First-principles data

We ran rev-vdW-DF2//r2SCAN+rVV10 on the reaction SbCl3(g) → SbCl2* + Cl* (dissociative adsorption; SbCl2 goes to the Si rest atom and Cl to the Si adatom) at an adatom and the nearest rest atom (bare Si and bare Si) on adatom-reconstructed clean Si(111)-2×2 (surface cell area 1.54 nm²) (remark: r2SCAN+rVV10 missed its lab check on barriers; other bonds change too) and found that its reverse barrier height E$_{b}$,rev is 1.03 eV. When the etch step *In + *AsH2 + HF(g) → *In-F + AsH3(g) (HF turning AsH2 into AsH3, with its F going to In; once the site has reacted with 2 HF) on clean In$_{0.5}$Ga$_{0.5}$As(110) surface (1.46 nm² supercell) is calculated with r2SCAN+rVV10 (remark: not checked against measurements; a higher saddle may lie on the way; the alloy is an ordered stand-in; the barrier may be largely the molecule's release from another site; the saddle covers only a later part of the step; the saddle covers only part of the step), the backward barrier from the surface-bound products is 0.82 eV. We ran rev-vdW-DF2//r2SCAN+rVV10 on the reaction SnH3* + H* → SnH2* + H2(g) (elimination from an adsorbed fragment; the group's H leaves with the other site's H) at the two atoms of one dimer (Ge-SnH3 and Ge-H) on H-terminated Ge(001)-(2×1) except at the reaction site (surface cell area 2.56 nm²) (remark: not checked against measurements; the path's product lies well above the lowest) and found that its backward barrier from the adsorbed products is 0.15 eV. When the reaction O-H* + AlMe3 → O-AlMe2* + CH4 (first ligand exchange) on hydroxyl-covered (0001) face of hexagonal La$_{2}$O$_{3}$ with an areal density of 10.0 OH nm⁻² (surface cell area 1.20 nm²) is calculated with RPBE//r2SCAN+rVV10 (remark: r2SCAN+rVV10 missed its lab check on barriers; other bonds change too), the backward barrier from the adsorbed products is 2.00 eV. When V_O near an interface of the La-doped HfO$_{2}$/SiO$_{2}$/Si(001) stack (1.0 Å into the amorphous HfO2 from interface 2, the first interface of SiO2 with HfO2, total charge +1, reaction: H in the O vacancy → the vacancy + H on a nearby anion) is calculated with HISS (remark: one path at one site in one model; an end point may not be fully relaxed; may include a change elsewhere in the stack; not checked against measurements), the back-reaction barrier, E$_{b}$,rev is 0.73 eV. When a regular Si-Ge bond near the interface of SiO2 on Ge(001) (0.2 Å into the amorphous SiO2 from interface 2, total charge 0, reaction: Si-Ge + HF → Si-F + H-Ge) is calculated with RPBE (remark: one path at one site in one model; an end point may not be fully relaxed; not checked against measurements), the back-reaction barrier, E$_{b}$,rev is 1.47 eV. We ran HSE06-D3(BJ)//r2SCAN+rVV10 on the ligand transfer O* + NbCl5 → O-NbCl4* + Cl*, which hands Cl to a top Ga atom (originally bonded to 3 O) on bare β-Ga2O3(010) (1.37 nm² cell) (remark: not checked against measurements; a barrierless path may exist; a higher saddle may lie on the way; includes a rearrangement of the surface; the surface is metastable, as it has a lower form) and found that its transition-state energy relative to the final state, E$_{TS}$ − E$_{FS}$ is 0.97 eV. We ran HSE06-D3(BJ)//r2SCAN+rVV10 on the etch step (*O)SiF3 + H2O(g) + H2O(g) → *OH + H2O(g) + SiF3(OH)(g) (H2O breaking the last Si-O back bond, with a second H2O as the proton's relay; once the site has reacted with 2 HF) on α-cristobalite SiO$_{2}$ cut along the (101) plane and hydroxylated to 4.9 Q³ Si–OH groups per nm² (1.63 nm² supercell) (remark: r2SCAN+rVV10 missed its lab check on barriers; a higher saddle may lie on the way; the saddle covers only a later part of the step; the saddle covers only part of the step) and found that its backward barrier from the surface-bound products is 0.72 eV.